Simulation summary

With PBEsol ΔSCF on r²SCAN+rVV10 geometries, we obtain for a Ti atom (bonded to 4 O, and to N of the surface) of intact adsorbed Ti(OiPr)4 on clean (100) facet of the cubic polymorph of TaN (distorted structure) (adsorbate coverage of 0.65 per nm²) (remark: its lab check passed, but had no case like this; the thin slab distorts; the surface is metastable, as it has a lower form; the slab is probably too thin, so it may be 0.4 eV off; its calibration, in a metal, may not carry over; less sure for a transition metal in a compound) a Ti 2p3/2 core-level binding energy (CLBE, Fermi-level reference, aligned to one measured peak) of 454.87 eV.